At the ωB97M-V/SMD//B3LYP-D4 level, the fifth transition state in the aqueous cleavage of the Si-N bond of Si(NH2)2-NH in the ring Si(NH2)2NH(SiH2NH)3 (a cluster model of silicon nitride) by water (helped by H3PO4) (3 further explicit waters, etchant at 1 mol/L, associative path; at this point: Si-O breaks) shows a Wiberg bond index of the Si–N bond to the leaving group of 0.70, an IAO atomic charge at the Si centre of 1.73 e and a net atomic charge of the leaving N from IAO population analysis of -1.17 e.
At the HSE06 level, hafnium substituting for gallium adjacent to beryllium substituting for gallium in β-gallium(III) oxide (C2/m, No. 12) (charge +1, spin 1/2, on the Ga site with 4 O at a mean 1.84 Å and the Ga site with 6 O at a mean 2.00 Å, about C1 symmetry, nucleus: Hf with 6 O at 2.02 to 2.13 Å, part of the defect, 4.68 Å from the atom with the most spin) (remark: the isotropic part lacks core polarization) shows an isotropic hyperfine coupling constant of ¹⁷⁷Hf of 0.04 MHz and a ¹⁷⁷Hf anisotropic hyperfine parameter b (A∥ = a + 2b) of 0.04 MHz.
According to HSE06, silver in an interstitial position in cubic dysprosia (remark: a lower state may be missing; the carriers may be the host's own; less sure for a partly filled d or f shell; a charge may not be stable; the host's gap may be too narrow; this method missed its lab check) has an ε(3+/2+) − E$_{v}$ of 0.33 eV and an E$_{c}$ − ε(3+/2+) of 5.13 eV.
According to RPBE ΔSCF on r2SCAN+rVV10 geometries, a C atom (in C2H6Pt; bonded to 3 H and Pt) of reacted Pt(MeCp)Me3 (split into C2H6Pt (on Ni and Si), C6H7 (on Ni and Si) and CH3 (on Si)) on bare, unpassivated NiSi(010) (space group No. 62, Pnma setting, b shortest) (areal coverage of 0.89 per square nanometer) (remark: its lab check passed, but had no case like this; the thin slab distorts; the surface is metastable, as it has a lower form; other products may be lower) has a BE(C 1s) relative to the Fermi edge with single-line experimental calibration of 283.48 eV.
According to HSE06, a-In-Ga-O (In:Ga = 2:1) containing an Cl_i defect (electron chemical potential at the CBM, ½Cl$_{2}$ as the reservoir) (remark: a learned potential made the glass; not checked against measurements) has a σ of the defect formation energy E^f over all sampled sites for q = -1 of 0.33 eV.
At the HSE06 level, lithium substituting for tantalum in anosovite-type tantalum(V) nitride (4c site, 6-fold coordinated by nitrogen, average site–N distance 2.08 Å) (remark: this charge state isn't settled) shows a minimum Li–N interatomic distance in charge state +2 of 2.00 Å, a Li displacement from the ideal lattice site, charge state +2 of 0.72 Å, a minimum Li–N interatomic distance in charge state +1 of 2.09 Å, a Li displacement from the ideal lattice site, charge state +1 of 0.36 Å, a minimum Li–N interatomic distance in charge state -4 of 2.08 Å and a Li displacement from the ideal lattice site, charge state -4 of 0.04 Å.
At the r2SCAN + T-matrix and Boltzmann transport level, interstitial C in wurtzite ZnO (P63mc) (charge +1, 1 unpaired electron, no free-carrier scattering, 1e20 defects/cm³, averaged over directions) (remark: this method missed its lab check on dopants that give free carriers; the defect's scattering is probably a little low; leaves out scattering by the defect's spin or reorientation; rough, as an atom is too loosely held to be harmonic) shows a reduction in lattice thermal conductivity at 300 K of 36 % and a 300 K thermal resistivity rise due to defects of 12 m K/kW.
At the rev-vdW-DF2 with HSE06 band edges level, lithium in an interstitial position in γ-indium monoselenide (R3m, No. 160) (each chemical potential set to the energy per atom of the pure element) (remark: a lower state may be missing; not checked against measurements) shows a formation energy with the Fermi level at midgap of -1.30 eV and a most stable charge state with the Fermi level at midgap of 1 e.
At the r2SCAN level, Bi on Ti's site in TiSi2 (Fddd) (remark: not checked against measurements) shows a heat of solution of bismuth (references: bulk Bi and bulk Ti) of 6.34 eV.
According to rev-vdW-DF2, the reaction Hf(N(CH3)2)3(NH3)(Cp)* → Hf(HN(CH3)2)(N(CH3)2)2(NH2)(Cp)* on Hf/N-terminated HfN(100) (remark: this method missed its lab check; a much lower path may exist) has an activation energy (E$_{a}$) relative to the adsorbed reactant state of 1.72 eV.
According to rev-vdW-DF2, atomic N adsorbed on Ru(0001) precovered with 2.9 CH2CHCH2 per nm² (1.02 nm² cell) has a shortest N–Ru bond length between adsorbate and surface of 1.92 Å.
According to r2SCAN, a metal with a share of the trapped electrons at an O vacancy (charge 0) in amorphous multicomponent oxide with In, Ga and Zn cations in a mole ratio of 2:1:1 (remark: such values missed their lab check; a learned potential made the glass; some sites may ionize in a larger cell) has a largest magnitude of the ⁷¹Ga quadrupole coupling constant C_Q over 21 sites where the metal is Ga of 31.3 MHz, a 1σ scatter in the magnitude of C_Q(⁷¹Ga) over 21 sites occupied by Ga of 5.2 MHz, a ⁷¹Ga mean absolute C_Q over 18 sites bonded to 3 O of 19.9 MHz and a ⁷¹Ga mean absolute C_Q over 3 sites bonded to 4 O of 16.3 MHz.
According to RPBE on r2SCAN+rVV10 geometries, (001)-oriented polar orthorhombic HfO$_{2}$ (space group Pca2_1) between short-circuited (110)-oriented tungsten electrodes (8 cation planes thick, bcc W strained to fit the film, abrupt single-domain model, polarization counted from cubic fluorite, with 1 O removed for each outermost cation at its top interface, polarized toward the top interface) (remark: not checked against measurements; includes any change in the interface's reconstruction) has an uncorrected oxygen removal energy at the stoichiometric interface with respect to O$_{2}$ at 0 K of 4.08 eV per O removed.
At the r2SCAN+rVV10 level, a C atom (in C2H4; bonded to 2 H and C, and to Ir of the surface; one of 2 alike) of the adsorbed product of the step Et* → CH2=CH2* + H* (earlier: Et is adsorbed alone) on clean Ir(111) (areal coverage of 0.98 per square nanometer) (remark: the product may have lower forms) shows a carbon–hydrogen bond length of 1.09 Å, a bond length d(C-C) of 1.49 Å, a d(C–Ir_surf) of 2.13 Å and a z coordinate relative to the highest non-hydrogen atom of the slab without adsorbate of 2.2 Å.
At the r2SCAN ΔSCF on r2SCAN+rVV10 geometries level, an S atom (bonded to O) of intact adsorbed SOCl2 on TiN(100) (clean surface) (areal coverage of 0.86 per square nanometer) (remark: not checked against measurements; partly dissociated, with a bond stretched by over 18%; at best metastable, as a reacted form is lower) shows a vacuum-referenced S 2p3/2 BE shift (WF of the adsorbate-free surface added) from S coordinated to O and 2 Cl in SOCl$_{2}$ vapor of -9.12 eV, an initial-state part of the S 2p3/2 shift (relative to S bonded to O and 2 Cl in gaseous SOCl2, after adding the adsorbate-free surface's work function) of -4.67 eV and a final-state (screening) part of the S 2p3/2 shift (relative to S bonded to O and 2 Cl in gaseous SOCl2, after adding the adsorbate-free surface's work function) of -4.45 eV.
At the level of a mean-field microkinetic model on RPBE//rev-vdW-DF2 (worse than guessing on published processes), three-step thermal ALD of CoAl on Al/Co-terminated CoAl(110) (Co(tmeda)Cl$_{2}$ pulse, then AlI$_{3}$, then H$_{2}$) (doses: 10 Pa for 2 s then 100 Pa for 10 s then 100 Pa for 10 s, with 5 s purges, tmeda: tetramethylethylenediamine) (remark: this model missed its lab check; the model has no sink for the precursor's carbon, so any that stays limits growth; no growth of CoAl; that may be false, as this functional puts deposition too far uphill) shows a net Al growth per cycle at 300 °C of 0.012 atoms/nm², a net Co growth per cycle at 300 °C of 0.13 atoms/nm², a net Al growth per cycle at 400 °C of 0.086 atoms/nm² and a net Co growth per cycle at 400 °C of 0.086 atoms/nm².
At the r2SCAN+rVV10 level, a single Co atom adsorbed on a pseudomorphic Ag bilayer on Mo(110) (remark: this method missed its lab check on metal adatoms; a lower site may have been missed; probably depends on the cell's size; the added element's arrangement is assumed; one such structure, met by chance) shows an adsorption energy of the atom from vacuum, after it has incorporated into or reconstructed the surface of -2.906 eV.
At the rev-vdW-DF2//r2SCAN+rVV10 level, the reaction O-Zr(NEt2)3* + H2O → O-Zr(NEt2)2(OH)* + HNEt2 (co-reactant's ligand exchange; following O-H* + Zr(NEt2)4 → O-Zr(NEt2)3* + HNEt2; the grafted Zr is bonded to two O of the surface) on hydroxylated monoclinic ZrO$_{2}$ (-111) with a bridging OH density of 4.5 nm⁻² (cell area 1.33 nm²) (remark: not checked against measurements; other bonds change too) shows a net energy change from isolated reactants to isolated products of -0.99 eV and a ΔE (separated reactants → adsorbed products, before desorption) of -0.84 eV.
At the PBEsol level, polar orthorhombic (Pca21) Hf0.5Zr0.5O2 with Eu on 6.25% of the cation sites and compensating vacancies on 1.56% of the O sites (stress-free, one quasi-random Hf15Zr15Eu2O63 cell, uniform polarization reversal with oxygen crossing the cation planes, through Pbcm) (remark: the same calculation in r2SCAN+rVV10 missed its lab check; real films switch at far lower fields) shows an E$_{c}$ (intrinsic, max. path slope, forward) of 17.4 MV/cm and an intrinsic coercive field for backward switching, from the steepest slope of the energy path of 16.4 MV/cm.
According to r2SCAN, a hafnium monovacancy adjacent to tungsten substituting for hafnium in monoclinic hafnia (P2$_{1}$/c, No. 14) (net spin moment: 0 μB for charge 0, 1 μB for charge -1) (remark: one charge is never the lowest (negative U); the carrier changes its orbital on the way; one vibration describes it poorly; from an extrapolated curve; such barriers missed their lab check, and real ones can be far lower) has a classical activation energy for electron capture at charge 0, from the CC diagram of 0.01 eV and a nonradiative electron capture barrier in the Marcus approximation, charge state 0 before capture of 0.11 eV.
According to r2SCAN, oxygen substituting for antimony in GaSb (gallium antimonide) (lowest-energy configuration for each charge state) (remark: not checked against measurements) has a trace of the relaxation volume tensor for q = +1, E$_{F}$ at the VBM of -21.8 Å³, a relaxation volume in charge state +1 with the Fermi level at the conduction band minimum of 0.8 Å³, a slope of defect formation energy vs. (001) biaxial tensile strain, charge state +1, Fermi level at VBM of 84 meV/%, a strain sensitivity of the defect formation energy under [110] uniaxial tensile stress, signed minimum over orientations (q = +1, Fermi level at VBM) of -1 meV/% and a maximum strain derivative of the defect formation energy over orientations, uniaxial tension along [110], charge state +1, Fermi level at the VBM of 82 meV/%.
According to PBEsol, the step running along the [-12-10] direction on the (10-10) facet of Co (cobalt) (P6$_{3}$/mmc, No. 194) (11-fold coordinated Co atom (cutoff 2.92 Å) on the unreconstructed (30-31) vicinal surface, monolayer-high steps, 11.9 Å wide terraces with closely spaced top two planes, edge termination second lowest in PBEsol energy, with 6-fold coordinated Co as its least coordinated atom) has a displacement u$_{⊥}$ from the bulk lattice site (normal to the vicinal plane, positive outwards) of -0.02 Å, a mean signed deviation of bond lengths from their bulk values of -1.0 %, a centre of gravity of the occupied d states referenced to the Fermi energy of -2.28 eV and a local magnetic moment of 1.59 Bohr magnetons.
According to LAK on r2SCAN geometries, an O atom (bonded to 1 In and 1 Ga; 2.41 Å from the defect) at interstitial H (charge +1; as a hydroxyl; nearest metals In at 2.5 Å, Ga at 2.6 Å, In at 2.7 Å, In at 2.7 Å and In at 2.7 Å) in amorphous multicomponent oxide with In, Ga and Zn cations in a mole ratio of 3:1:1 (remark: such values missed their lab check; a learned potential made the glass) has a ¹⁷O NMR quadrupolar coupling parameter C_Q of 4.36 MHz.
According to LDA, an antiparallel two-layer stack with PtS$_{2}$ below, MgCl$_{2}$ above and atomic planes ordered AbC BaC from the bottom up (anion positions in capital letters, lowest plane first, strained to remove the lattice mismatch) (remark: not checked against measurements) has an E$_{VBM}$ − E$_{vac}$ (top side) of -6.331 eV and a conduction band minimum relative to the top vacuum level of -4.605 eV.
At the RPBE level, the NiAl(110)-supported In_3 cluster (bare support) (most favorable adsorption geometry found, cluster unreacted with the surface) (remark: the same calculation in r2SCAN+rVV10 missed its lab check) shows a −E$_{form}$ per atom of the adsorbed cluster, relative to isolated adatoms (positive = stable) of 0.03 eV, a single-atom removal energy, referenced to an isolated adatom on the surface of 0.06 eV and an E$_{b}$/n relative to isolated gas-phase atoms (positive = bound) of 2.22 eV.
According to HSE06, zinc substituting for gallium adjacent to manganese substituting for gallium in GaN (gallium nitride) (charge -1, spin 2, about Cs symmetry, nucleus: Ga with 4 N at 1.91 to 1.96 Å, 3.17 Å from the atom with the most spin, mean of 2 alike) (remark: the isotropic part lacks core polarization) has a smallest-magnitude principal value of the ⁶⁹Ga hyperfine tensor of 23.4 MHz, a ⁶⁹Ga A-tensor eigenvalue of intermediate magnitude of 24.0 MHz and a ⁶⁹Ga A-tensor eigenvalue of largest magnitude of 28.3 MHz.
According to r2SCAN+rVV10, the reaction GaCl(g) → GaCl* (adsorption of a growth species) on clean c(4×4)β surface of AlAs(001) (cell area 1.28 nm²) (remark: not checked against measurements; a bond of the slab itself opens) has an adsorption energy (negative if bound) of -1.19 eV.
At the r2SCAN+rVV10//rev-vdW-DF2 level, Co(tmeda)Cl2 adsorbed on Si-terminated CoSi2(111) precovered with 5.4 CH3 per nm² (1.49 nm² cell, tmeda: tetramethylethylenediamine) (remark: the same calculation in rev-vdW-DF2 missed its lab check on clean surfaces; the surface itself rearranges; an adsorbed state may be short-lived; the clean surface was searched harder than the layer) shows a ΔE$_{ads}$ relative to the clean surface (positive = weaker adsorption) of 0.55 eV.
At the r2SCAN+rVV10 level, the reaction GeH2C4H9* → GeH3* + CH2C(CH3)2(g) (β-hydride elimination; the group's β H atom goes to the Ge atom that bore the alkyl) at the two atoms of one dimer (Ge-GeH2C4H9 and Ge-H) on otherwise H-covered Si(001)-2×1, with its top layer of Ge (cell area 2.36 nm²) (remark: its k-points omit Γ, so the gap may be too wide) shows a position of the slab's highest filled level on the vacuum scale prior to the reaction step of -5.15 eV, a vacuum-aligned lowest empty level of the slab before the surface reaction of -3.14 eV and a highest occupied level of the slab relative to the vacuum level after the reaction and removal of any gaseous product of -5.30 eV.
At the r2SCAN level, CuAl$_{2}$ (copper dialuminide) (I4/mcm, No. 140) (C16 structure, uniaxial tension along [110], all other stress components relaxed) shows a strain energy at 1% tensile strain of 0.8 meV/atom and a strain energy at 2.5% tensile strain of 4.6 meV/atom.
At the r2SCAN with semicore states level, a Ga atom (bonded to 4 O at 1.87 to 1.91 Å) in In-Ga-O in the amorphous phase (In:Ga at. ratio 1:2) (non-defective cell, melt-quench realization 5) (remark: such values missed their lab check; a learned potential made the glass) shows a gallium-71 quadrupolar coupling C_Q of 13.1 MHz.
At the r2SCAN+rVV10 level, Ti-substituted 2H-WSe$_{2}$ (P63/mmc, 12.5% of the W sublattice, 2.0×10²¹ dopants/cm³) (bulk layered crystal, ordered array of neutral dopants, lattice fixed at undoped r2SCAN+rVV10, site symmetry -6m2) (remark: not checked against measurements) shows a mean nearest-neighbour distance of titanium of 2.517 Å, a magnitude of the Ti off-centring from the lattice site of 0.00 Å and a ⟨d$_{NN}$⟩ of the replaced atom in the pure host of 2.533 Å.